First-principles data

formula & space group & functional & formation energy per atom [eV atom⁻¹] \\
\hline
Na2PbOTe & P4/mmm & SevenNet-0 (machine-learned potential) & -1.02 \\